Calculated properties

With DFT (PBEsol), we obtain for Ba1 Cu3 O4 [No. 65] (+2.25% uniaxial strain along [001]) (remark: doubtful) a net magnetic moment μ of 0.05 μ_B/atom.
With hybrid DFT (HSE06), we obtain for Co1 Cu3 Pt2 [No. 47] (+0.5% biaxial strain in the (001) plane) an electronic DOS in a window of about ±0.2 eV centered on the Fermi energy of 0.271 states/eV per atom, a spin polarisation in the vicinity of the Fermi level of -13.54 % and a maximum atom-resolved spin moment of 2.403 μB.